Computed values

At the r2SCAN+SOC level, the (110) surface of AuBi (space group Fm-3m) (18.6 Å film) shows a computed energy gap of 0.00 eV.

According to WC, the (110) surface of Heusler MgNi2In (space group Fm-3m) (8.6 Å film) has a computed energy gap of 0.00 eV.

At the HSE06 level, the (10-10) facet of hexagonal Hf3Ti3Ge2Si (space group No. 189) (18.1 Å thin film) shows a computed energy gap of 0.00 eV.

At the HSE06 level, the (100) surface of InSnBi (space group I4mm) (3.6 Å film) shows a computed energy gap of 0.00 eV.

At the HISS level, the (100) facet of tetragonal Ti5In2Bi (space group No. 139) (10.4 Å thin film) shows a computed energy gap of 0.00 eV.

According to HISS, a (010) film of Cs2HOCl (about 9 Å thick (on the ordered crystal's own axes)) has a computed energy gap of 5.36 eV.

According to r²SCAN, the (11-20) facet of trigonal BeZn2SeTe2 (space group No. 156) (8.2 Å thin film) has a computed energy gap of 2.50 eV.

According to r²SCAN, a (111) film of TaH2 (tantalum dihydride) (~10 Å thick) has a computed energy gap of 0.00 eV.